PdPt5Ag2 (No. 71), uniaxially strained by +1.6% along [001]
functional: EAM (force field)
remark: without LO-TO splitting
maximum zone-center phonon frequency (no LO-TO splitting): 220 cm⁻¹

Cu2NiSnO4 (No. 10)
functional: DFT-PBEsol
remark: without LO-TO splitting
maximum zone-center phonon frequency (no LO-TO splitting): 673 cm⁻¹

Rb2SeF4Br2 (No. 139)
functional: DFT-r2SCAN
remark: without LO-TO splitting
maximum zone-center phonon frequency (no LO-TO splitting): 488 cm⁻¹

CsKPdH2 (No. 107)
functional: DFT-r2SCAN
remark: without LO-TO splitting
maximum zone-center phonon frequency (no LO-TO splitting): 1692 cm⁻¹

AlSiCN (P3m1), +1.5% biaxial strain in the (11-20) plane
functional: DFT-r2SCAN
remark: without LO-TO splitting
maximum zone-center phonon frequency (no LO-TO splitting): 788 cm⁻¹

CaAg5Ga (No. 119)
functional: DFT-PBEsol
remark: without LO-TO splitting
maximum zone-center phonon frequency (no LO-TO splitting): 204 cm⁻¹

AgTl2AsTe2 (I-4m2)
functional: DFT-PBEsol
remark: without LO-TO splitting
maximum zone-center phonon frequency (no LO-TO splitting): 174 cm⁻¹

Sr2CrNbO6 (C2/m), +2% uniaxial strain along [010]
functional: PET-OMat-S+D3(BJ) (machine-learned potential)
remark: not the ground state; without LO-TO splitting
maximum zone-center phonon frequency (no LO-TO splitting): 804 cm⁻¹

ZrRu3Si2 (P6/mmm)
functional: DFT-r2SCAN
remark: without LO-TO splitting
maximum zone-center phonon frequency (no LO-TO splitting): 481 cm⁻¹

CuAl2-type Ta2Ni (I4/mcm), -3% biaxial strain in the (001) plane
functional: EAM (force field)
remark: without LO-TO splitting
maximum zone-center phonon frequency (no LO-TO splitting): 285 cm⁻¹

CdHg4SeTe4 (No. 160)
functional: DFT-r2SCAN
remark: without LO-TO splitting
maximum zone-center phonon frequency (no LO-TO splitting): 177 cm⁻¹

ScZrSi2P2 (No. 99)
functional: PET-MAD-S 1.6 (machine-learned potential)
remark: without LO-TO splitting
maximum zone-center phonon frequency (no LO-TO splitting): 348 cm⁻¹